Calculations on diffusion of the O self-interstitial along the (110) twin boundary in monoclinic ZrO2 (charge state q = 0) with DD-PBE0 (remark: the same calculation in r2SCAN missed its lab check) yield a point-defect segregation energy from bulk ZrO₂ (negative if exothermic) of -0.41 eV.